Calculated properties

formula & symmetry & system & theory & core-centre distance of the minimum-energy site [Å] \\
\hline
cubic W & No. 229 & W-site Cr impurity at the edge dislocation (b = 1/2⟨111⟩), Burgers vector 1/2⟨111⟩, line along ⟨112⟩, glide plane (110), one defect per 7.7 Å of line & DFT (PBEsol) & 1.0 \\